Simulation summary

[LAK on r2SCAN geometries] InGaZnO4 (amorphous), O atom (bonded to 1 In, 1 Ga and 2 Zn at 1.90 to 2.21 Å), defect-free, quenched sample 7 (remark: such values missed their lab check; a learned potential made the glass): ¹⁷O quadrupole coupling constant (C_Q) = 1.71 MHz
[rev-vdW-DF2] dissociation of adsorbed NH3 into adsorbed NH2 and H on N(CH3)2-precovered Mo(110) (4.5 N(CH3)2 per nm²), 1.12 nm² cell (remark: not checked against measurements; the layer rearranges into a higher form than its reference, and a lower one may exist): energy change of the surface reaction, each species adsorbed on its own = -1.05 eV
[ωB97M-V//ωB97X-D3(BJ)] the gas-phase dissociation B(vinyl)⁻ → B⁻ + C2H3 (remark: not checked against measurements): dissociation energy at 0 K = 4.64 eV
[PBEsol molecular dynamics] clean Pt(111) surface, one impact of a neutral 14.3 eV Xe atom, incident at 45° from the normal, on a line that passes 1.40 Å from Pt at the top and 1.12 Å from Pt at the top, slab at 0 K (remark: not checked against measurements; one trajectory, not a mean): outgoing kinetic energy of the scattered xenon projectile = 6.67 eV, retained energy fraction of reflected Xe = 46.7 %
[rev-vdW-DF2//r2SCAN+rVV10] amorphous Si3N4 surface with 4.3 NH2 nm⁻² and 4.3 NH nm⁻², reaction [C6H4N3]* + MoO2Cl2 → Cl* + [C6H4N3]MoO2Cl at a full inhibitor layer of benzotriazole (bound by benzotriazole + NH2* → C6H4N3* + NH3; 3.4 per nm²), 1.16 nm² cell (remark: not checked against measurements; an unconfirmed saddle; its edge-sharing tetrahedra may be unusually reactive; one patch of a glass that a learned potential made; the slab has a lower form): saddle-point energy relative to the isolated reactants = 0.86 eV, activation barrier relative to the adsorbed state = 1.44 eV
[transition-state theory on rev-vdW-DF2//r2SCAN+rVV10] a-Al2O3 slab with 7.2 surface OH per nm², reaction O-H* + AlMe2(OiPr) → O-AlMe2* + iPrOH (AlMe2(OiPr) = isopropoxodimethylaluminium) at a full inhibitor layer of aniline (bound by aniline + OH* → C6H6N* + H2O; 4.5 per nm²), 1.11 nm² cell, gas at 10 Pa (remark: not checked against measurements; a higher saddle may lie on the way; one patch of a glass that a learned potential made; the slab has a lower form; with estimated vibrations): log10(r_net / s⁻¹) per site at 150 °C, competing reactions neglected = -35.1, log10(r_net / s⁻¹) per site at 250 °C, competing reactions neglected = -28.9, log10(r_net / s⁻¹) per site at 350 °C, competing reactions neglected = -24.7
[r2SCAN] lanthanum-doped wurtzite GaN (16.7% of cation sites), (0001) film at -3% biaxial strain, one quasi-random Ga40La8N48 cell, single domain (remark: the same calculation in r2SCAN+rVV10 missed its lab check): piezoelectric charge constant d33,f of a clamped film, perpendicular to the film plane = 1.29 pm/V
[RPBE] aluminium in Fm-3m, vacancy-assisted diffusion of substitutional Pd on Al sites, path: the lowest for long-range travel (remark: a rival form or path lies close; the same calculation in PBEsol missed its lab check): minimum eigenvalue of ΔPij = Pij(saddle) − ⟨Pij(ground state)⟩, averaged over orientations, P being the elastic dipole tensor (positive for expansion) = -0.1 eV, second-largest eigenvalue of the migration dipole tensor P_sad − ⟨Pgs⟩, ground state averaged over its orientations, positive sign for dilation = 2.9 eV, ΔP_max, largest principal elastic dipole of the transition state after subtracting the orientation-averaged ground-state dipole (positive for dilatation of the crystal) = 4.9 eV
[rev-vdW-DF2] hydroxylated m-HfO2(-111) with 2.3 terminal and 2.3 bridging OH groups per nm², band of the antisymmetric deformation of CH3 bonded to O (6 modes per cell) at the reacting site after the step O-H* + Hf(OMe)4 → O-Hf(OMe)3* + MeOH, 1.3 nm² cell (remark: not checked against measurements; the product may have lower forms): IR intensity per cell with the field normal to the surface = 3.4 km/mol
[rev-vdW-DF2] solid Au(CNtBu)(CF3) (CF3 has SMILES F[C-](F)F), molecular crystal, space group P21/c, 8 formula units per primitive cell, an ordered model of a disordered crystal (remark: this method missed its lab check on differences between like compounds; the crystal's structure is less sure, from a coarse mesh; this functional's sublimation energies depend on the pseudopotentials): sublimation energy excluding zero-point and thermal contributions = 107.7 kJ/mol, estimated sublimation enthalpy ΔH_sub at 298 K (static ΔE_sub − 2RT) = 102.8 kJ/mol, energy required to separate the crystal into isolated molecules frozen at their crystal geometry = 110.1 kJ/mol, molecular relaxation energy (gas-phase minimum minus isolated molecule at its crystal geometry) = -2.4 kJ/mol
[r2SCAN+SOC + Boltzmann transport] Li2AgAl in F-43m (remark: the same calculation in r2SCAN missed its lab check): electron mean free path at 295 K, ρλ/ρph = 13.3 nm, λe (current-weighted, T = 295 K) = 13.9 nm
[r2SCAN (VASP)] gallium monoarsenide in F-43m, Si substituting for Ga at the (110) antiphase boundary, after sliding sideways from the ideal structure, charge +1, relative to its site in the bulk (remark: not checked against measurements; the reference site may not be converged): segregation energy at a site with 1 gallium and 3 arsenic neighbours, 0.9 Å from the fault centre = -0.206 eV, site energy at 3.0 Å from the fault center with 4 As neighbors = 0.069 eV, site energy at 5.0 Å from the fault center with 4 As neighbors = -0.022 eV, site energy at 7.0 Å from the fault center with 4 As neighbors = 0.033 eV
[r2SCAN ΔSCF on r2SCAN+rVV10 geometries] clean monoclinic ZrO2(-111) surface, Hf atom (bonded to 3 N and 5 C, and to 2 O of the surface) of intact adsorbed HfCp(NMe2)3, coverage 0.75 per nm² (remark: not checked against measurements; less sure for a transition metal in a compound): Hf 4f7/2 core-electron binding energy shift (ΔCEBE) from Hf attached to 3 N and 5 C in gaseous (C5H5)Hf[N(CH3)2]3 = 0.66 eV, initial-state part of the Hf 4f7/2 shift (relative to Hf bonded to 3 N and 5 C in gaseous HfCp(NMe2)3) = 1.72 eV, final-state (screening) part of the Hf 4f7/2 shift (relative to Hf bonded to 3 N and 5 C in gaseous HfCp(NMe2)3) = -1.06 eV
[r2SCAN on r2SCAN+rVV10 geometries] clean Ir(111) surface, reacted Cl2 (split into 2 × Cl (on Ir)), coverage 0.98 per nm² (remark: other products may be lower): work function (WF) of the surface with the adsorbed species = 5.23 eV
[r2SCAN+rVV10] vacancy-compensated Al-doped Pca2₁ HfO2, Al on 6.25% of cation sites and vacancies on 1.56% of O sites, (111) film at 0% biaxial strain, one quasi-random Hf30Al2O63 cell, uniform polarization reversal through the tetragonal structure (remark: this method missed its lab check; the tetragonal structure is distorted; real films switch at far lower fields): intrinsic coercive field from the maximum slope of the switching path, forward = 11.9 MV/cm, intrinsic coercive field from the maximum slope of the switching path, backward = 7.2 MV/cm
[rev-vdW-DF2] SiH3SiH(ads) → SiH3(ads) + SiH(ads) on Mo3Si(110) with Si termination: transition-state Si–Si bond length for the bond being broken = 3.71 Å, imaginary frequency of the transition state (magnitude, rigid slab) = 108 cm⁻¹, net atomic Bader charges summed over the adsorbate in the transition state = -0.30 e, E_ZPE(TS) − E_ZPE(IS) = -0.02 eV
[CCSD(T)//ωB97X-D3(BJ)] gas-phase reaction e + CFClBrI → CFBrI + Cl⁺ + 2e: 0 K thermochemical limit for the reaction = 16.03 eV
[rev-vdW-DF2] SiCl2(CH3)2/W(110): change in zero-point energy upon adsorption = 0 eV, adsorbate net charge from Bader charge analysis = -0.06 e, ΔΦ upon adsorption (1 adsorbate per 1.14 nm²) = -1.42 eV, maximum harmonic vibrational wavenumber of the adsorbate = 3038 cm⁻¹
[RPBE//r2SCAN+rVV10] bare wurtzite ZnO(10-10), reaction Zn* + 2 Hhfac(g) → Zn vacancy holding 2 H + Zn(hfac)2(g) at a top Zn atom (originally bonded to 3 O), 1.34 nm² cell (remark: r2SCAN+rVV10 missed its lab check on which materials etch; a structure isn't fully relaxed): overall ΔE per removed atom = -1.11 eV
[transition-state theory on optB88-vdW//r2SCAN+rVV10] clean Cu(111) surface, butyltrihydroxysilane adsorbed, 0.88 nm² cell (remark: not checked against measurements; crowded by its periodic images): activation energy of non-dissociative desorption at 250 °C (Arrhenius) = 0.94 eV, decadic logarithm of the molecular desorption rate constant in s⁻¹ at 150 °C = 6.9, decadic logarithm of the molecular desorption rate constant in s⁻¹ at 250 °C = 9.1, decadic logarithm of the molecular desorption rate constant in s⁻¹ at 350 °C = 10.5, decadic logarithm of the molecular desorption rate constant in s⁻¹ at 450 °C = 11.5
[rev-vdW-DF2] niobium trialuminide in I4/mmm, (103) slab, outer planes as cut: Al/Al/Nb/Al at depths of 0.0/0.6/1.2/1.7 Å, axes: 3.8 × 3.8 × 8.6 Å (remark: not checked against measurements): γ_surf (at mid-range chemical potentials) = 2.13 J/m2, γ_surf (Al-poor limit) = 2.21 J/m2, γ_surf (Al-rich limit) = 2.06 J/m2
[r2SCAN] GaN in P63mc, wurtzite structure, in uniaxial strain normal to (11-20), lateral lattice held (remark: not checked against measurements): theoretical strength in uniaxial strain, taken at the first true-stress peak = 41.0 GPa, ε_eng at peak tensile stress = 24 %, ideal strength normalized by the longitudinal modulus = 0.114
[HSE06 ΔSCF on r2SCAN geometries] amorphous In-Ga-Zn oxide (In:Ga:Zn = 4:2:3), In atom (neighbours O at 2.11, 2.14, 2.21, 2.23, 2.24 and 2.26 Å; nearest metal Zn at 2.93 Å), defect-free, quenched sample 2 (remark: not checked against measurements; a learned potential made the glass): indium 3d core-level binding energy minus its mean value in the film without defects = -0.21 eV
[r2SCAN+rVV10 on rev-vdW-DF2 geometries] bare m-WO3(001) surface, ordered monolayer of the thiol C12H23F3S (R-SH → RS* + H*, R = 12,12,12-trifluorododecyl, H* on a surface anion), 1.84 molecules per nm², 1 per cell (remark: not checked against measurements; protons moved, so the layer isn't quite the equation's product): monolayer formation energy per molecule from the uncoated substrate and the vapor (negative values favorable) = -1.94 eV
[r2SCAN] AlN in P63mc, ordered alloy with As on 1 of 8 N sites, wurtzite structure, neutral Al8N7As cell of symmetry P3m1, in shear on (10-10) along [-12-10], other stresses relaxed (remark: not checked against measurements; earlier instabilities weren't tested): ideal shear strength τ_max (first peak of true stress vs. strain) = 13.2 GPa, engineering shear strain at peak shear stress = 24.5 %, change in ideal shear strength relative to the pure host = -33.9 %
[r2SCAN+rVV10//rev-vdW-DF2] dissociation of adsorbed Al(CH3)F2 into adsorbed Al(CH3)F and F on Rh(211) (remark: the same calculation in rev-vdW-DF2 missed its lab check; the slab's lower magnetic state isn't used): forward activation barrier from the adsorbed reactant = 0.99 eV, transition-state energy relative to the gas-phase reactant = -1.31 eV
[RPBE//rev-vdW-DF2] Cl–H bond scission in HCl* to give Cl* and H* on Si-terminated tetragonal MoSi2(112) in the presence of 14.5 preadsorbed O per nm², 1.24 nm² cell (remark: the surface itself rearranges; the layer has a lower arrangement that the search missed; the layer rearranges into a higher form than its reference, and a lower one may exist; may include a further rebuilding of the surface): forward activation barrier from the adsorbed reactant = 0.91 eV
[LC-ωPBE-D3(BJ)/SMD//B3LYP-D4] HF2⁻ attack on a Si(NH2)3-N(CH3)SiH3 cluster representing SiCN with Si–N bond rupture in aqueous medium, 3 further explicit waters, etchant at 1 mol/L, associative path (remark: this method missed its lab check): Gibbs free energy of the reactant complex relative to the separated reactants at 25 °C = 16.7 kJ/mol, Gibbs free energy of the first transition state (Si-F bond formation) relative to the separated reactants at 25 °C = 40.4 kJ/mol, Gibbs free energy of the first intermediate (adduct) relative to the separated reactants at 25 °C = -16.8 kJ/mol, G_rel of intermediate 2 (adduct, 25 °C, reference: reactants at infinite separation) = 42.9 kJ/mol, ΔG(INT3, adduct) vs. separated reactants at 25 °C = 0.8 kJ/mol, ΔG_TS4 relative to the sum of the isolated reactants (Si-N scission, T = 25 °C) = 23.1 kJ/mol
[HSE06] a regular In-O bond near the interface of amorphous Al2O3 on amorphous InGaZnO4, 2.0 Å into the amorphous InGaZnO4 from interface 1, total charge 0, reaction: among the atoms of In-O + HF, a step that breaks In-O, In-O, In-O, In-O, Zn-O, O-Al and O-H and forms In-O, In-O, In-F, In-O, O-Al, O-Al and O-H (remark: one path at one site in one model; a more direct path may be much lower; may include a change elsewhere in the stack; not checked against measurements): transition-state energy relative to the isolated neutral site and gas-phase HF = 0.15 eV
[ωB97M-V//ωB97X-D3(BJ)] gaseous AlOCl2, name: dichlorooxoaluminium: positive-ion energy change on relaxing from the neutral's geometry (ion undergoes rearrangement) = -1.85 eV, change in anion energy upon geometry optimization from the neutral structure = -0.52 eV
[PBE0-D3(BJ) on r2SCAN+rVV10 geometries] amorphous phase of Al3O3N, reaction Al-O + H2O → Al-OH + H-O of one molecule with one Al-O bond, at one 1.79 Å bond picked as typical, with the attacked Al bonded to 2 O and 2 N, and the leaving O to 3 Al at angles of 89° and 131° to the bond (remark: barely checked against measurements; a learned potential made the glass; probably about 0.2 eV too low, to judge by coupled cluster on molecules; the search is unsure in glasses with a metal; the attacked bond doesn't fully break): energy of the activated complex relative to the free gas and the bare glass = 1.72 eV
[rev-vdW-DF2] NiCl2 adsorbate on Ni-terminated δ-Ni2Si(100) (lattice axes b < a < c): change in zero-point energy upon adsorption = 0.02 eV, adsorbate net charge from Bader charge analysis = -0.78 e, ΔΦ upon adsorption (1 adsorbate per 1.05 nm²) = 0.38 eV, maximum harmonic vibrational wavenumber of the adsorbate = 271 cm⁻¹